Computed values

Within r2SCAN with HSE06 band edges, antisite germanium on the mercury sublattice in Ag4HgGe2S7 (Cc) (remark: further charges may be stable) is found to have a zero phonon line (electron capture at charge +2) of 0.87 eV, a relaxation energy (electron capture at charge +2) of 0.60 eV, a mean phonon energy (electron capture at charge +2) of 24 meV, a lower bound on the Huang Rhys factor (electron capture at charge +2) of 24.6 and a classical barrier to nonradiative capture (electron capture at charge +2) of 0.03 eV.
Within r2SCAN+rVV10 with HSE06 band edges, nitrogen substituting for selenium in TeSe5 (C2) (site 4c at 0.11 0.61 0.34, in the growth that favours it most) is found to have a formation energy with Fermi level at valence band top (charge +1) of 3.75 eV, a formation energy with Fermi level at valence band top (charge 0) of 3.59 eV and a formation energy with Fermi level at valence band top (charge -1) of 4.04 eV.
Within r²SCAN, NiCr3(SO4)6 (R3) is found to have a volume of 12 Å³/atom.
Ga_i diffusion in anatase TiO2 (I41/amd) (+3 charge state) was studied in r²SCAN, where its migration barrier (in all three dimensions) equals 0.87 eV.